Calculated properties

Compound	Space group	System	Theory	Result
Ca4Ag3Au	Pmm2	-	r²SCAN	lowest plasmon 8.29 eV; width of hyperbolic range 0.00 eV
Y3FeGa3Sn2	P-62m	-	r²SCAN	field gradient Vzz (Y) -2.21 ×10²¹ V/m²; field gradient's asymmetry (Y) 0.68; field gradient Vzz (Fe) -2.68 ×10²¹ V/m²; field gradient's asymmetry (Fe) 0.68; field gradient Vzz (Ga) -8.97 ×10²¹ V/m²; field gradient's asymmetry (Ga) 0.14
ScHf2AuN	P4/mmm	-	r²SCAN	quadrupole coupling size (Hf) 2805 MHz; highest NQR line (Hf) 596 MHz; field gradient Vzz (Au) -2.40 ×10²¹ V/m²; field gradient's asymmetry (Au) 0.00; quadrupole coupling size (Au) 31.7 MHz; highest NQR line (Au) 15.9 MHz
Fd-3m Ge(110) on F-43m GaP(110)	-	-	r2SCAN+rVV10	interface dipole -0.02 eV
Ba5Dy8Zn4O21	I4/m	-	r²SCAN	electron polaron mass 8.1 m_e
TaMn2Al5	I4/mmm	-	r2SCAN + spin-orbit coupling	orbital moments (spins along c, Mn) 0.030 μB; orbital moments (spins along a, Ta) -0.015 μB; orbital moments (spins along a, Mn) 0.028 μB
Fe5RhIr2	I4/mmm	Mössbauer hyperfine parameters of 193Ir	r²SCAN	quadrupole splitting (Ir) -0.61 mm/s; field gradient Vzz (Ir) -3.89 ×10²¹ V/m²; field gradient's asymmetry (Ir) 0.34
Cd2PdPuO6	C2/m	-	r2SCAN shifted to the HSE06 gap	direct absorption at 589 nm 4.3 per μm
Ta2Fe	P-3m1	-	r2SCAN + spin-orbit coupling	magnetic anisotropy constant 0.51 MJ/m³; magnetic anisotropy energy 0.15 meV per magnetic atom
La6IO12	R-3	-	r²SCAN	energy above hull 33 meV/atom; cohesive energy 6.15 eV/atom; density 6.14 g/cm³; formation energy with spin-orbit coupling -3.046 eV/atom
CaCoNiAs2	I-4m2	-	r2SCAN + spin-orbit coupling	magnetic anisotropy constant 0.46 MJ/m³; magnetic anisotropy energy 0.23 meV per magnetic atom; magnetic anisotropy field 4.8 T; magnetic hardness parameter 3.16; bound on the energy product 11 kJ/m³
CrNi2Pd6	C2/m	-	r2SCAN + spin-orbit coupling	orbital moments (spins along b, Cr) 0.023 μB; orbital moments (spins along [0.61 0 1], Cr) 0.026 μB; orbital moments (spins along [0.61 0 1], Ni) 0.079 μB
SrPd3O4	Pm-3n	CB electrons	HSE06 + spin-orbit coupling	Seebeck coefficient at 900 K (doping 1e+18 per cm³) -57 μV/K; Seebeck coefficient at 900 K (doping 1e+19 per cm³) -92 μV/K; Seebeck coefficient at 900 K (doping 1e+20 per cm³) -149 μV/K
SrAu4In6	I-42m	-	r²SCAN	field gradient Vzz (Au) 10.6 ×10²¹ V/m²; field gradient's asymmetry (Au) 0.75
NaAuTe2	P21/c	-	r2SCAN+rVV10	quadrupole coupling size (Au) 338 MHz; highest NQR line (Au) 170 MHz
BaPtPb3	I4mm	-	r²SCAN	field gradient Vzz (Pt) -2.90 ×10²¹ V/m²; field gradient's asymmetry (Pt) 0.00